First-principles data

Formula & Symmetry & System & Method & Result \\
\hline
NbPtSe$_2$Te$_2$ & - & sheet & r2SCAN & density of states within about 0.2 eV of the Fermi level 0.566 states/eV per atom \\
rhombohedral Co$_6$Al & R$\bar{3}$, #148 & at 6 GPa & PBEsol & density of states within about 0.2 eV of the Fermi level 1.386 states/eV per atom; spin polarisation near the Fermi level -70.27 %; largest spin moment on one atom 1.505 μB \\